compound	symmetry	case	functional	remark	BEEF-vdW energy relative to the mixture of competing phases [meV/atom]
ZnTa2N4	I-42d	compare: mixture	BEEF-vdW against the same mixture relaxed again	-	23
Hg2Te	Cmcm	compare: mixture	BEEF-vdW against the same mixture relaxed again	relaxed again to a b axis 22% longer than its try's	116
Ir3Pt2P2	Cmcm	compare: mixture	BEEF-vdW against the same mixture relaxed again	-	1
Hf5B2	C2/m	compare: mixture	BEEF-vdW against the same mixture relaxed again	-	20
Li3(B2H7)(BH4)2	Cmmm	compare: mixture	BEEF-vdW against the same mixture relaxed again	-	35
Pt3HgCd2	Cmmm	compare: mixture	BEEF-vdW against the same mixture relaxed again	-	36
Ti2NiB3	Pmmm	compare: mixture	BEEF-vdW against the same mixture relaxed again	-	17
Ru2IrO5	C2/c	compare: mixture	BEEF-vdW against the same mixture relaxed again	-	172
cubic perovskite rubidium lead trichloride	Pm-3m	compare: mixture	BEEF-vdW against the same mixture relaxed again	-	41
AlC	R-3m	compare: mixture	BEEF-vdW against the same mixture relaxed again	-	60
BeGa2SiN4	Pc	compare: mixture	BEEF-vdW against the same mixture relaxed again	-	21
ordered NiTe0.5S0.5	C2/m	compare: mixture	BEEF-vdW against the same mixture relaxed again	-	-10